DFT results

We ran rev-vdW-DF2 on atomic I adsorbed on Si-terminated tetragonal MoSi2(112) precovered with 3.6 (Cp) per nm² (1.65 nm² cell) (remark: the search may have missed a lower arrangement of the layer) and found that its shortest bond from adsorbate I to surface Si is 2.58 Å.

When I adatom on Si-terminated TaSi2(10-12) at an Si precoverage of 7.9 nm⁻² (surface cell area 1.53 nm²) is calculated with rev-vdW-DF2 (remark: the surface itself rearranges), the shortest bond from adsorbate I to surface Si is 2.46 Å.

We ran rev-vdW-DF2 on atomic I adsorbed on Si-terminated MnP-type RhSi(011) (axes b < a < c) precovered with 8.8 I per nm² (1.58 nm² cell) (remark: the layer rearranges into a higher form than its reference, and a lower one may exist) and found that its shortest bond from adsorbate I to surface Si is 2.68 Å.

We ran rev-vdW-DF2 on SiI4 adsorbed on the Co/Si-terminated CoSi2(110) surface and found that its shortest bond from adsorbate I to surface Si is 3.10 Å, its shortest bond from adsorbate I to surface Co is 2.65 Å and its longest I-Si bond length within the adsorbate is 2.57 Å.